Compound & Space group & Theory & Mobility with 10¹⁹ electrons per cm³ at 300 K by AMSET [cm²/(V s)] \\
\hline
TeSe₅ & C2 & AMSET without the carriers' screening of phonons (r²SCAN's bands fitted to HSE06's, with spin-orbit coupling) & 215 \\
Zn₂Sn₂AsP₃ & C2 & AMSET without the carriers' screening of phonons (r²SCAN's bands fitted to HSE06's, with spin-orbit coupling) & 754 \\